DFT results

As2LaPd4 (space group P42/mnm)
functional: r2SCAN
V/N: 17.9 Å³ per atom

LaSbSe (space group Imm2)
functional: r2SCAN+rVV10
V/N: 27.9 Å³ per atom